Simulation summary

formula, space group, functional, energy of mixing from Nb3Te2 and Nb3Se2 in the I4/mmm structure [meV/atom]
Nb3TeSe, Fmm2, r2SCAN+D3(BJ), 4.614